DFT results

[r2SCAN-D4//ωB97X-D3(BJ)] F atom elimination from RhF(CO)2 upon gas-phase electron capture to leave the Rh(CO)2⁻ anion (remark: not checked against measurements): Eth (thermochemical, 0 K) = 2.35 eV
[PBE0-D3(BJ)//ωB97X-D3(BJ)] gas-phase ion-pair formation e⁻ + GaCl(NEtMe) → Ga(NEtMe)⁺ + Cl⁻ + e⁻ (remark: not checked against measurements): Eth (thermochemical, 0 K) = 6.23 eV
[B2GP-PLYP-D3(BJ)//ωB97X-D3(BJ)] gas-phase electron–NiOF collision process yielding the NiO⁺ fragment ion, a neutral F atom and 2 free electrons (remark: not checked against measurements): Eth (thermochemical, 0 K) = 13.96 eV
[PBE0-D3(BJ)//ωB97X-D3(BJ)] gas-phase DEA channel W(PH3) + e⁻ → W⁻ + PH3 (remark: not checked against measurements; includes a large, rough spin-orbit shift; a ground state's spin is unsure; the neutral has a lower form): Eth (thermochemical, 0 K) = -0.08 eV